r²SCAN shifted to the HSE06 gap run on KBeAs in P-6m2 finished: n∞ = 2.48, ε_inf = 6.14, real part of the complex refractive index at 589 nm = 2.83, birefringence in the long-wavelength limit = 0.438, birefringence Δn at 589 nm = 0.742, threshold energy for direct absorption of 1 per micrometer = 2.60 eV
r2SCAN run on PdPtCuSn in I-4m2 finished: avg. Bader charge (Pd) = -0.32 e, avg. Bader charge (Pt) = -0.80 e, avg. Bader charge (Cu) = 0.24 e, avg. Bader charge (Sn) = 0.89 e